Calculated properties

DFT (PBEsol) run on GeSiN2O (space group Cm), (001) biaxial strain, ε = -1.5% finished: strain energy Es = 4.682 meV/atom, average in-plane normal stress (+ tensile, − compressive) = -4.036 GPa
PET-OMAD-S (machine-learned potential) run on Cs2Ge2Cl3Br3 (space group Cm), [001], [010] shear strain component = +2.25% finished: strain energy Es = 0.273 meV/atom, shear stress = 0.128 GPa
DFT (PBEsol) run on orthorhombic La2TiO5, (010) biaxial strain, ε = +1% finished: strain energy Es = 1.610 meV/atom, average in-plane normal stress (+ tensile, − compressive) = 1.759 GPa
SevenNet-0 (machine-learned potential) run on molybdenum digermanide (space group Pnma), +3% uniaxial strain parallel to [001] finished: strain energy Es = 6.297 meV/atom, uniaxial stress σ (positive in tension) = 3.984 GPa
r2SCAN meta-GGA run on SiGeO4 (space group I41md), +1% uniaxial strain along [001] finished: strain energy Es = 1.441 meV/atom, uniaxial stress σ (positive in tension) = 5.364 GPa
MACE-MPA-0 (machine-learned potential) run on Ti2Co2NiSi4 (space group P3m1), +0.75% biaxial strain in the (11-20) plane finished: strain energy Es = 1.029 meV/atom, average in-plane normal stress (+ tensile, − compressive) = 1.556 GPa
PET-MAD-S 1.6 (machine-learned potential) run on LuBa2Cu3O6 (space group P4/mmm), (001) biaxial strain, ε = -1.6% finished: strain energy Es = 7.243 meV/atom, average in-plane normal stress (+ tensile, − compressive) = -5.087 GPa
DFT-LDA run on zirconium trichloride (space group P6_3/mcm), (10-10) biaxial strain, ε = -3.6% finished: strain energy Es = 15.89 meV/atom, average in-plane normal stress (+ tensile, − compressive) = -3.384 GPa
GFN1-xTB (tight binding) run on B3N2P (space group Cm), -2.4% uniaxial strain parallel to [010] finished: strain energy Es = 8.288 meV/atom, uniaxial stress σ (positive in tension) = -14.45 GPa
PET-MAD-S 1.6 (machine-learned potential) run on Ga2AlAs3 (space group P3m1), (0001) biaxial strain, ε = -1.2% finished: strain energy Es = 3.190 meV/atom, average in-plane normal stress (+ tensile, − compressive) = -1.938 GPa
DFT (PBE) run on In4P3Sb (space group Amm2), +1.2% uniaxial strain along [010] finished: strain energy Es = 0.916 meV/atom, uniaxial stress σ (positive in tension) = 0.851 GPa
r2SCAN meta-GGA run on Na2H3CO4F (space group P2_1/m), (010) biaxial strain, ε = -1% finished: strain energy Es = 0.953 meV/atom, average in-plane normal stress (+ tensile, − compressive) = -1.244 GPa
revPBE run on GaAl6P7 (space group R3m), +3% uniaxial strain along [1-100], other dimensions held finished: strain energy Es = 8.835 meV/atom, uniaxial stress σ (positive in tension) = 4.309 GPa
DFT (PBEsol) run on GeSi7 (space group P-43m), under biaxial strain of -2.25% in the (001) plane, other dimensions fixed finished: strain energy Es = 14.26 meV/atom, average in-plane normal stress (+ tensile, − compressive) = -5.255 GPa
PET-MAD-S 1.6+D3(BJ) (machine-learned potential) run on KGe3P3 (space group Pmc2_1), under biaxial strain of +2.4% in the (001) plane, other dimensions fixed finished: strain energy Es = 7.071 meV/atom, average in-plane normal stress (+ tensile, − compressive) = 1.764 GPa
PET-MAD-S 1.6 (machine-learned potential) run on B20 ruthenium monosilicide, (001) biaxial strain, ε = +1% finished: strain energy Es = 1.704 meV/atom, average in-plane normal stress (+ tensile, − compressive) = 2.039 GPa